Simulation summary

Compound; Space group; Method; Remark; Formation energy per atom [eV atom⁻¹]
tetragonal AlAsS₄; I4̄; HSE06; doubtful: it includes the strain energy of another functional's geometry; -0.50